DFT results

Compound; Symmetry; Method; Remark; Energy relative to the R-3m structure [meV/atom]
1T-ZrSe2; P-3m1; SCAN; doubtful: it includes the strain energy of another functional's geometry; -6.83
AgAlO2; P6_3/mmc; WC; -; -0.04
Ca2SeTe; P4/mmm; rSCAN; -; 27.64
CuGaO2; I-42d; PET-OMAD-S (machine-learned potential); -; 174.3